{"formula": "(110)-oriented silicon with hydrogen surface termination outside the reaction site", "case": "loss peak (mostly the Si-H stretch of SiH bonded to three Si) in the infrared difference spectrum (after less before, reacting groups only, field normal to the surface, 20 cm-1 line width) of the step SiH3* → SiH* + H2(g) (at two bonded surface atoms (Ge-SiH3 and Ge-H)), lateral cell size 1.3 nm²", "xc": "r2SCAN+rVV10", "remark": "not checked against measurements; this method's intensities are noisy on Si and Ge, and weak ones by twofold or more; the product may have lower forms", "decrease in IR intensity per cell (single-line equivalent, matched by peak height) [km/mol]": 9.4}
{"formula": "β-Si3N4(0001) with surface densities of 6.0 nm⁻² for NH2 and 6.0 nm⁻² for NH", "case": "loss peak (mostly the bend of NH bonded to two Si) in the infrared difference spectrum (after less before, reacting groups only, field normal to the surface, 20 cm-1 line width) of the step N-H* + Hf(OMe)4 → N-Hf(OMe)3* + MeOH, lateral cell size 1.5 nm²", "xc": "r2SCAN+rVV10", "remark": "not checked against measurements; the product may have lower forms", "decrease in IR intensity per cell (single-line equivalent, matched by peak height) [km/mol]": 31}
{"formula": "α-cristobalite SiO2(101) surface with 4.9 single silanol groups per nm²", "case": "loss peak (mostly the O-H stretch of weakly hydrogen-bonded OH bonded to Si; the lower in wavenumber of 2 such) in the infrared difference spectrum (after less before, reacting groups only, field normal to the surface, 20 cm-1 line width) of the step O-HfCl3* + N2H4 → O-HfCl2(NHNH2)* + HCl (earlier: HfCl4 binds at O-H and loses Cl as HCl), lateral cell size 1.6 nm²", "xc": "r2SCAN+rVV10", "remark": "not checked against measurements; the product may have lower forms", "decrease in IR intensity per cell (single-line equivalent, matched by peak height) [km/mol]": 110}